Simulation summary

LC-ωPBE-D3(BJ)/SMD//B3LYP-D4 gives the aqueous cleavage of the Si-Si bond of SiHF2-SiH3 (a cluster model of silicon) by HF2⁻ (3 further explicit waters, etchant at 1 mol/L, associative path) (remark: this method missed its lab check) a Gibbs free energy of intermediate 3 (bond cleaved, new group on the central atom) relative to the separated reactants at 25 °C of 47.4 kJ/mol and a G_rel of the product complex (25 °C, reference: infinitely separated reactants) of -128.4 kJ/mol.
r²SCAN ΔSCF on r²SCAN+rVV10 geometries predicts that a C atom (in C2HF3O2; bonded to 2 O and C, and to Si of the surface) of reacted CF3COOH (inserted into a surface Si-Si bond) on Si(100)-(2×1), with one OH and one H on each dimer, and every OH on the same side of the row (coverage 0.85 per nm²) (remark: other products may be lower) has a BE(C 1s) relative to E_vac of the surface prior to adsorption (single-line experimental calibration) of 292.29 eV.
PBEsol ΔSCF on r²SCAN+rVV10 geometries predicts that a Si atom (in SiH; bonded to H, and to O and 3 Ru of the surface; one of 2 alike) of reacted Si2H6 (split into 2 × SiH2 (on O and Ru) and 2 × H (on Ru)) on (0001) face of ruthenium with 25% of its hcp hollows filled by oxygen in a 2×2 superstructure (coverage = 0.99/nm2) (remark: its lab check passed, but had no case like this; other products may be lower) has a BE(Si 2p3/2) relative to the Fermi edge with single-line experimental calibration of 100.69 eV.
LAK + Boltzmann transport with a constant mean free path predicts that Cd1 Zr1 [No. 129] (after r2SCAN structural relaxation) (remark: the same calculation in r2SCAN missed its lab check; a component's sign depends on the scattering that is assumed) has an ordinary RH (B ∥ a, B → 0, 295 K) of 4.29 ×10⁻¹⁰ m³/C, a weak-field ordinary Hall constant at 295 K for a c-axis field (positive if hole-like) of -0.580 ×10⁻¹⁰ m³/C and an ordinary RH at 295 K (low-field limit, directional average, negative if electron-like) of 2.67 ×10⁻¹⁰ m³/C.
PBE0-D3(BJ)//ωB97X-D3(BJ) predicts that the gas-phase dissociative ionization e⁻ + LaCl3(AsH3) → LaCl2(AsH3) + Cl⁺ + 2 e⁻ (remark: not checked against measurements) has a thermochemical threshold Eth(0 K) of 18.38 eV.
HISS gives N_O in a-InGaZnO4 (cooling rate 3 K/ps) (where the removed O had bonds to Ga (1.88 Å), Zn (2.02 and 2.10 Å) and In (2.29 Å)) (remark: a learned potential made the glass; not checked against measurements, and a related check on crystals missed; a single hole may be bound too weakly; one site in one model; includes a lasting rearrangement of the glass) a transition level ε(0/+) measured down from the CBM of 0.74 eV and a transition level ε(0/+) measured from the VBM of 2.76 eV.
r²SCAN+rVV10//rev-vdW-DF2 gives the NH* + O* -> OH* + N* step on the Ir(111) slab (remark: not checked against measurements) a surface reaction energy ΔE, each adsorbate in its own cell of 0.43 eV.
HSE06 on r²SCAN geometries gives an O atom (bonded to 1 In and 2 Ga; 3.15 Å from the defect) at an O vacancy (charge +2; the missing O was bonded to 1 In, 1 Ga and 2 Zn; nearest metals Zn at 2.0 Å, Zn at 2.3 Å, In at 2.6 Å, Ga at 2.9 Å and Ga at 3.2 Å) in a-In–Ga–Zn–O with cation ratio In:Ga:Zn = 5:1:3 (remark: such values missed their lab check; a learned potential made the glass; includes a lasting rearrangement of the glass) a ¹⁷O C_Q of 5.16 MHz.